First-principles data

Cr3Si-type Mo₃Pt
functional: r2SCAN meta-GGA
unscreened free-electron (Drude) plasma energy: 4.79 eV
position of the lowest plasmon resonance: 11.14 eV
−ε1/ε2 at 633 nm: 0.20
αs (opaque sample): 30 %
visible transmittance T_vis at a film thickness of 10 nm: 9 %
mean interband ε″ (800–2500 nm): 74

YMgPd₂As₂ in P6₃/mmc
functional: r2SCAN meta-GGA
shear modulus of elasticity: 31.7 GPa
Young's modulus (Y): 86.2 GPa
Poisson's ratio ν: 0.36
ρ: 7.22 g cm⁻³
bulk modulus: 95.1 GPa
universal elastic anisotropy (AU): 0.67